[RPBE] rhombohedral Ag2AsNbO6 (R32) (remark: doubtful: it includes the strain energy of another functional's geometry): energy of mixing from AgAsO3 and AgNbO3 in the R-3c structure = 18.30 meV/atom